Calculated properties

amorphous Al2O3 with 7.2 F per nm², surface Al atom (bonded to 3 O and F; 1.7 Å below the adsorbate-free surface's top heavy atom) beside reacted InMe3 (split into C2H6In (on F) and CH3 (on Al)), coverage 0.90 per nm² by r²SCAN ΔSCF on r²SCAN+rVV10 geometries (remark: its lab check passed, but had no case like this; one small patch, and a learned potential made the glass; the surface is metastable, as it has a lower form; other products may be lower) -> Al 2p3/2 core-level shift with respect to the substrate line -0.65 eV, initial-state contribution to the Al 2p3/2 core-level shift relative to the substrate peak -0.94 eV, Al 2p3/2 XPS shift due to final-state effects, measured from the substrate's own peak 0.29 eV